First-principles data

With LAK on r²SCAN geometries, we obtain for an O atom (bonded to 2 Ga and 1 Zn at 1.79 to 1.99 Å) in amorphous In-Ga-Zn-O (In:Ga:Zn = 2:1:2) (defect-free, melt-quenched sample 4) (remark: such values missed their lab check; a learned potential made the glass) a quadrupole coupling C_Q of ¹⁷O of -4.35 MHz.

With B2GP-PLYP-D3(BJ)//ωB97X-D3(BJ), we obtain for the gas-phase dissociative ionization e⁻ + AsH(OMe) → AsH + OCH3⁺ (rearranged) + 2 e⁻ (remark: not checked against measurements) a thermochemical threshold energy at 0 K of 9.98 eV.

Calculations on an O atom (bonded to 2 Ga and 1 Zn; to 1 In, 2 Ga and 1 Zn without the defect; 2.67 Å from the defect) at interstitial H (charge -1; as a hydroxyl; nearest metals Zn at 2.6 Å, In at 2.7 Å, Ga at 2.7 Å, Zn at 2.8 Å and Ga at 2.9 Å) in reduced-density amorphous InGaZnO4 (ρ = 4.75 g cm⁻³) with LAK on r²SCAN geometries (remark: such values missed their lab check; a learned potential made the glass; metals trap two of the electrons, and in HSE06 such forms are almost never as stable as charge +1; includes a lasting rearrangement of the glass) yield a quadrupole coupling C_Q of ¹⁷O of 3.26 MHz.

Calculations on the 11 non-hydroxyl O atoms (those within 4 Å of the defect) at interstitial H (charge -1; as a hydroxyl; nearest metals Zn at 2.3 Å, Zn at 2.5 Å, In at 2.6 Å, In at 2.6 Å and In at 2.9 Å) in amorphous In-Ga-Zn-O (In:Ga:Zn = 3:1:2) with DFT-r2SCAN (remark: not checked against measurements; a learned potential made the glass; it may ionize in a larger cell; metals trap two of the electrons, and in HSE06 such forms are almost never as stable as charge +1; without the cell's charged background, about 0.2 eV higher per unit of positive charge) yield a mean initial-state O 1s binding-energy shift (relative to the same atoms without the defect) of 0.09 eV.

With DFT-HSE06, we obtain for tin on the indium site with added hydrogen near the interface of a-Al2O3 on a-In3GaZn2O8 (in the amorphous In3GaZn2O8, 2.4 Å away from interface 1) (remark: one site in one model; not checked against measurements) a binding energy (positive if bound) relative to a free H atom (Fermi level at the VBM of amorphous In3GaZn2O8) of 5.27 eV, a binding energy (positive if bound) relative to a free H atom (Fermi level at mid-gap of amorphous In3GaZn2O8) of 4.14 eV and a binding energy (positive if bound) relative to a free H atom (Fermi level at the CBM of amorphous In3GaZn2O8) of 3.01 eV.

Calculations on CaSi in Cmcm with PBEsol + defect scattering theory (remark: not checked against measurements; this defect holds the excess only above a site fraction of about 7e-10 at 400 °C) yield a residual resistivity per at.% of excess Si (dilute limit, with off-center Si on Ca's site as the compensating defect) of 48.7 μΩ cm.

With transition-state theory on r²SCAN+rVV10, we obtain for bis(cyclopentadienyl)dihydridomolybdenum adsorbed on AlN(0001) with three NH2 and one NH3 per four surface Al atoms (surface cell area 1.00 nm²) (remark: not checked against measurements; the polar slab has an unscreened field) a Arrhenius activation energy of molecular desorption (250 °C) of 0.59 eV, a log10 of the prefactor of molecular desorption in s⁻¹ (250 °C) of 16.9, a log10 of the rate constant of molecular desorption in s⁻¹ (150 °C) of 9.9, a log10 of the rate constant of molecular desorption in s⁻¹ (250 °C) of 11.3, a log10 of the rate constant of molecular desorption in s⁻¹ (350 °C) of 12.1 and a log10 of the rate constant of molecular desorption in s⁻¹ (450 °C) of 12.8.

With HSE06 on r²SCAN geometries (VASP), we obtain for In on Si's site at the intrinsic stacking fault on (111) in Si in Fd-3m (charge 0, with its carrier, as in a heavily doped crystal) (remark: not checked against measurements; the cell has little or no gap) a segregation energy (on the site nearest the fault plane, negative if bound) of -0.197 eV.

Calculations on one hafnium atom on free-standing monolayer 1H-MoS2 with a vacancy of one molybdenum and all its six sulfur neighbours with HSE06+rVV10 on r²SCAN+rVV10 geometries (remark: the same calculation in r2SCAN+rVV10 missed its lab check; the empty opening is metastable) yield a binding energy (at its deepest site, against the free atom, positive if bound) of 8.74 eV and an energy relative to an adatom on the pristine sheet (at its deepest site) of -6.11 eV.

With PBEsol + non-self-consistent spin-orbit coupling on rescaled r²SCAN geometries, we obtain for a freestanding NW (wire axis ∥ [100], D = 1.06 nm) of Ag in Fm-3m (21-atom repeat unit, axial transport at 300 K) (remark: not checked against measurements) a ballistic conductance of 9.42 G₀, a ballistic conductance per cross-sectional area of 0.847 ×10¹⁵ S/m², a ratio to the bulk's ballistic conductance per area of 0.973 and a ratio to the bulk's conductivity (at the same constant relaxation time) of 0.737.

With rev-vdW-DF2, we obtain for surface decomposition of CH3CHCH3* to CH3CCH3* + H* on the Si termination of tetragonal-phase WSi2(112) (remark: this method missed its lab check; the barrier may be too low, as DFT didn't follow the whole path) an activation barrier from the adsorbed reactant of 1.58 eV.

With HISS, we obtain for a substitutional Br impurity at the O site (BrO) in baddeleyite-type HfO2 (O site, CN = 3 (Hf), d_avg = 2.08 Å, M = 1 μB (q = +2), 0 μB (q = +1)) (remark: it has rearranged away from the named sites; one charge is never the lowest (negative U)) a mass-weighted displacement ΔQ between the charge states (+2/+1) of 4.37 amu^½ Å and a largest displacement of an atom between the charge states (+2/+1) of 0.32 Å.

Calculations on the transition state of the gas-phase reaction HN(CH3)2 + Si(OH)3(Si(OH)3) → SiH(OH)3 + Si(OH)3(N(CH3)2) (singlet path, step 2 of 2; second reactant: a molecular model of an oxygen vacancy, which is an Si-Si bond; surface modeled: silica) with ωB97X-D3(BJ) yield a magnitude of the imaginary frequency of 441 cm-1 and a total Hirshfeld charge on the first reactant's atoms of 0.22 e.

With DFT-r2SCAN, we obtain for NbN in Fm-3m ((111)[11-2] shear loading, all other σ_ij = 0) (remark: in r2SCAN the structure is unstable, or nearly so, even before it's strained) a shortest Nb-N distance (among the unstrained crystal's neighbours, at the highest stress) of 2.16 Å and a longest Nb-N distance (among the unstrained crystal's neighbours, at the highest stress) of 2.24 Å.

Calculations on an O atom (bonded to 3 Ga; 3.53 Å from the defect) at interstitial H (charge +1; as a hydroxyl; nearest metals Ga at 2.4 Å, Ga at 2.6 Å, In at 2.6 Å, Ga at 2.8 Å and Ga at 2.9 Å) in amorphous In-Ga-Zn-O (In:Ga:Zn = 1:4:1) with DFT-r2SCAN (remark: such values missed their lab check; a learned potential made the glass; includes a lasting rearrangement of the glass) yield a quadrupole coupling C_Q of ¹⁷O of 6.58 MHz and a field-gradient asymmetry η of 0.29.

Calculations on the reaction O-H* + MoCl5 → O-MoCl4* + HCl at a full inhibitor layer of butylsilane (bound by SiH3(nBu) + H* → SiC4H11* + H2; 2.7 per nm²) on amorphous Al2O3 surface bearing 7.2 OH groups per nm² (surface cell area 1.11 nm²) with r²SCAN+rVV10 (remark: an unconfirmed saddle; one patch of a glass that a learned potential made; the slab has a lower form) yield a reacting H-Cl distance at the transition state of 1.47 Å, a reacting Mo-O distance at the transition state of 2.03 Å, a reacting O-H distance at the transition state of 1.34 Å and a reacting Mo-Cl distance at the transition state of 2.63 Å.

Calculations on an adlayer of NO on Sc/Si-terminated ScSi(010) (axes c < a < b) (1.16 nm² cell) with r²SCAN+rVV10//rev-vdW-DF2 (remark: not checked against measurements; the surface itself rearranges; at best metastable in rev-vdW-DF2; the program warned about an electronic state) yield a mean adsorption energy per adsorbate (negative if bound) (6.9 per nm²) of -3.52 eV.

With optB88-vdW//rev-vdW-DF2, we obtain for the reaction of adsorbed HCOOH with adsorbed O to give adsorbed HCOO and adsorbed OH on Ru(0001) pre-covered with 11.8 O atoms per nm² (supercell area of 1.02 nm²) (remark: the same calculation in rev-vdW-DF2 missed its lab check on clean surfaces' barriers) an activation barrier from the separately adsorbed reactants of 0.64 eV, a reverse activation barrier from the separately adsorbed products of 0.78 eV and an energy of the transition state less that on the clean surface, both relative to the gas of 1.58 eV.

Calculations on an extra Ga atom in amorphous AlN (mean over cells' lowest sites) with DFT-r2SCAN (remark: not checked against measurements; a learned potential made the glass; charge or spin leaves the guest in some cells) yield a transition level above valence band (+1/0) of 2.19 eV.

With r²SCAN+rVV10, we obtain for a bilayer of MoSSe (Se-Mo-S from the bottom) on MoSSe (S-Mo-Se from the bottom) in AbA CbC stacking (stacking listed bottom to top, anions in uppercase) (remark: not checked against measurements) an energy relative to AbA BaB stacking of 23.71 meV per unit cell, an interlayer spacing between the facing atomic planes of 3.413 Å, an interlayer shear mode of rigid layers of 11.7 cm-1 and an interlayer breathing mode of rigid layers of 29.1 cm-1.

With ωB97M-V/SMD//B3LYP-D4 with 12 explicit outer waters, we obtain for aqueous [Au(CH3N5)(OH)(H2O)2]²⁺ (square planar, singlet, ligand bound by 1 ring N, protonated at ring N; ligand, in any protonation state: 5-aminotetrazolate) a total intrinsic atomic orbital charge on the outer waters of 0.63 e.

With rev-vdW-DF2, we obtain for NiAl(110) slab with Al/Ni termination and a PF3 adsorbate layer (supercell area of 0.94 nm²) (remark: not checked against measurements) a mean adsorption energy per adsorbate (negative if bound) (1.1 per nm²) of -1.03 eV, a mean adsorption energy per adsorbate (negative if bound) (2.1 per nm²) of -1.04 eV, a mean adsorption energy per adsorbate (negative if bound) (3.2 per nm²) of -1.04 eV, a mean adsorption energy per adsorbate (negative if bound) (4.3 per nm²) of -1.04 eV and a mean adsorption energy per adsorbate (negative if bound) (5.3 per nm²) of -0.81 eV.

Calculations on the gas-phase reaction GeCpCl3 → GeCpCl2 + Cl with a collision-limit estimate on PBE0-D3(BJ) (remark: not checked against measurements) yield a log10 of an upper bound on the high-pressure rate constant in s⁻¹ (200 °C) of -23.8, a log10 of an upper bound on the high-pressure rate constant in s⁻¹ (300 °C) of -16.6 and a log10 of an upper bound on the high-pressure rate constant in s⁻¹ (400 °C) of -11.5.

With harmonic transition-state theory on r²SCAN+rVV10//rev-vdW-DF2, we obtain for the reaction star-C4* → CCC* + C* on Al/Sc-terminated Al3Sc(111) (star-C4: three bare carbon atoms around a fourth) (remark: the same calculation in rev-vdW-DF2 missed its lab check on barriers; an adsorbed atom has sunk below the surface) a log10 of the backward rate constant in s⁻¹ (300 °C, per site at unit coverages) of -7.3.

With r²SCAN+rVV10, we obtain for perovskite SrTiO3 with 1 Zn for Ti and 2 Ta for Ti in 8 formula units (lowest arrangement found, stress-free, space group P1) (remark: not checked against measurements; its symmetry isn't settled) a computed band gap of 1.7 eV.

Calculations on interstitial Al (Al_{i}) in ScAl in Pm-3m with PBEsol + dilute-defect thermodynamics (remark: not checked against measurements; a host atom left its site as it relaxed; may not be converged with the cell's size; may depend on the cell's size) yield an effective formation energy at low temperature (stoichiometric crystal) of 3.69 eV.

Calculations on a Ga dangling bond (backed by three As) with added Cl near the interface of Al2O3 on In0.5Ga0.5As(110) (lower In0.5Ga0.5As (110) face against Al2O3, interface 2, 0.8 Å into In0.5Ga0.5As) with DFT-HSE06 (remark: one site in one model; the passivant also bonds to other atoms) yield a net spin moment (charge state 0) of 0.00 μB, a length of the Cl atom's shortest bond, to Ga (charge state 0) of 2.455 Å and an intrinsic atomic orbital (IAO) charge of the Cl atom (charge state 0) of -0.27 e.

With r²SCAN+rVV10, we obtain for Gd,Sc-codoped m-ZrO2 (P21/c), 3.12% Gd and 3.12% Sc per cation site, compensating V_O on 1.56% of O sites (cell and ions relaxed to zero stress, single Zr30GdScO63 SQS cell) an effective coordination number of Gd of 6.7, a mean bond length of Gd of 2.283 Å, an effective coordination number of Zr of 6.7, a mean bond length of Zr of 2.141 Å, an effective coordination number of Sc of 5.9 and a mean bond length of Sc of 2.114 Å.

Calculations on the band of the symmetric N-H stretch of NH2 bonded to Si (one mode per cell) at the reacting site before the step N-MoF5* + N2H4 → N-MoF4(NHNH2)* + HF (earlier: MoF6 binds at N-H and loses F as HF; one surface proton had also moved) on β-Si3N4(0001) (NH2: 6.0 nm⁻², NH: 6.0 nm⁻²) (1.5 nm² surface cell) with DFT-PBEsol yield a mean length of the stretching bonds of 1.022 Å.

With r²SCAN+rVV10, we obtain for an inhibitor layer of acetylacetone (enol) (bound by Hacac → C5H7O2* + ½ H2) on bare Pt(111) (1.67 nm² cell) (remark: this method missed its lab check on layers' densities and losses; the first product reacted further) a reaction energy per added molecule (from 0 to 0.6 per nm²) of -1.41 eV, a reaction energy per added molecule (from 0.6 to 1.2 per nm²) of -1.38 eV, a reaction energy per added molecule (from 1.2 to 1.8 per nm²) of -1.25 eV, a reaction energy per added molecule (from 1.8 to 2.4 per nm²) of -1.01 eV and a reaction energy per added molecule (from 2.4 to 3 per nm²) of -0.30 eV.

With DFT-PBEsol, we obtain for randomly placed interstitial H atoms in CoSi in P213 (3.1 per 100 lattice sites) a shortest distance from H to the nearest H of 2.86 Å, a shortest distance from H to the nearest Co of 1.64 Å, a shortest distance from H to the nearest Si of 2.04 Å, a shortest distance from Co to the nearest Co of 2.68 Å, a shortest distance from Co to the nearest Si of 2.27 Å and a shortest distance from Si to the nearest Si of 2.60 Å.

With r²SCAN-D4//ωB97X-D3(BJ), we obtain for e + ReS3 → S + ReS2+ + 2e (dissociative ionization, gas phase) (remark: not checked against measurements; a ground state's spin is unsure) a thermochemical threshold energy at 0 K of 13.54 eV.